Computed values

zinc-blende GaAs in F-43m, Mn on Ga's site, charge -1, spin 5/2, about Td symmetry, nucleus: As with 4 Ga at 2.44 to 2.45 Å, 6.2 Å from the atom with the most spin, mean of 12 alike | DD-PBE0 on HSE06 geometries | arsenic-75 quadrupolar coupling constant C_Q -9.62 MHz | net spin within the atom's Voronoi cell 0.008 electrons